HSE06 predicts that near-interface Si_Zn plus H in an a-Al$_2$O$_3$/a-InGaZn$_4$O$_7$ stack (z = 2.6 Å into amorphous InGaZn$_4$O$_7$, with z = 0 at interface 1) (remark: one site in one model; a metastable level; the glass itself may hold the carrier; this method missed its lab check) has a transition level above valence band of amorphous InGaZn4O7 (+2/+1) of 1.90 eV.
HISS gives Zn_Hf near the a-HfO$_2$/a-InGaZn$_4$O$_7$ interface (4.7 Å from interface 1 in a-HfO$_2$, coordinated by 7 O) (remark: one site in one model; its depth differs with its charge; the same calculation in HSE06 missed its lab check) a transition level above valence band of amorphous InGaZn4O7 (0/-2) of 2.19 eV.